DFT results

## tetragonal As4LiPt3Sr2 (space group P-4m2), on the lattice of Sr2Pt3LiSb4
mBEEF results
theoretical band gap: 0.0 eV

## orthorhombic GaNi3Pt2 (space group Cmmm)
LDA results
density of states within about 0.2 eV of the Fermi level: 1.223 states/eV per atom